Calculations on CdCoSnO4 (space group Imma, no. 74) with r2SCAN+U yield an energy above the ground-state hull of 0.0 meV/atom, a volumetric mass density of 6.56 g/cm3 and a SOC-corrected formation energy of -1.601 eV/atom.
With r2SCAN+rVV10, we obtain for CuSe2O5 (space group C2/c, no. 15) a band gap pressure coefficient of -19.8 meV/GPa, a calculated hydrostatic deformation potential of the gap (dE_g/dlnV) of 0.60 eV, a calculated derivative of the smallest direct gap with respect to ln V of 0.30 eV, a d(log moment)/d(log volume) of 0.01 and a bulk modulus −V(∂P/∂V) of 30.1 GPa.
Calculations on PbRuF5 (space group C2/c, no. 15) with r2SCAN meta-GGA yield a formation energy from the elements of -2.13 eV/atom.
With r2SCAN+rVV10, we obtain for C9H8Br2O (space group P21/c, no. 14) an average Bader charge of C of 0.04 e, an average Bader charge of H of 0.14 e, an average Bader charge of O of -1.22 e and an average Bader charge of Br of -0.14 e.